DFT results

With LAK on r2SCAN geometries, we obtain for a Zn atom (bonded to 5 O; 3.78 Å from the defect) at two interstitial H from a split H2 (charge 0; as one H on metal and a hydroxyl; the metals nearest to either H are Zn at 1.7 Å, Zn at 2.0 Å, In at 2.5 Å, In at 2.6 Å and In at 2.6 Å) in amorphous In-Ga-Zn-O (In:Ga:Zn = 5:1:3) (remark: such values missed their lab check; a learned potential made the glass) a quadrupole coupling C_Q of ⁶⁷Zn of 10.4 MHz.